[r2SCAN+rVV10] TiF4 (P-1): B/G = 1.66, longitudinal wave speed c_L = 3.31 km s⁻¹, shear wave velocity = 1.91 km s⁻¹, Debye sound velocity v_D = 2.12 km s⁻¹, θ_D = 270 K, glass limit of κ_lat = 0.72 W/m·K